ferroelectric o-phase (Pca21) Hf0.5Zr0.5O2 (111) layer between two grounded Ru (0001) contacts, 6 cation planes thick, ordered alloy, hcp Ru strained to fit the film, abrupt single-domain model, polarization counted from cubic fluorite, with 1/4 O added for each outermost cation at its top interface, polarized toward the top interface
functional: LDA on r2SCAN+rVV10 geometries
remark: not checked against measurements; includes any change in the interface's reconstruction
energy change from the stoichiometric interface (relative to O2 at 0 K, uncorrected): -3.57 eV per O added

gas-phase ion-pair formation e⁻ + TeHEt → TeH⁻ + C2H5⁺ + e⁻
functional: PBE0-D3(BJ)//ωB97X-D3(BJ)
remark: not checked against measurements
thermochemical threshold energy at 0 K: 8.28 eV

pyridine adsorbed on bare Ge(100), with buckled dimers (p(2×2)), coverage 0.78 per nm², intact
functional: RPBE-D3//r2SCAN+rVV10
remark: the same calculation in r2SCAN+rVV10 missed its lab check
adsorption energy (negative if bound): -1.13 eV

an isolated pair of neutral N and Hf atoms, lowest electronic state found, classical scattering by the repulsive part of the potential, by centre-of-mass energy
functional: scalar-relativistic LDA
remark: not checked against measurements
momentum-transfer cross section (at 100 eV): 2.59 Å²
momentum-transfer cross section (at 300 eV): 1.62 Å²
momentum-transfer cross section (at 1000 eV): 0.838 Å²
momentum-transfer cross section (at 3000 eV): 0.401 Å²